Calculated properties

| formula | case | method | remark | harmonic wavenumber of the guest with the sheet held still (3rd highest mode, negative if imaginary) [cm-1] |
|---|---|---|---|---|
| one Cl atom on free-standing monolayer h-BN with a divacancy | at the transition state for passing through | r2SCAN+rVV10 | bonds of the sheet break open; within the noise | -92 |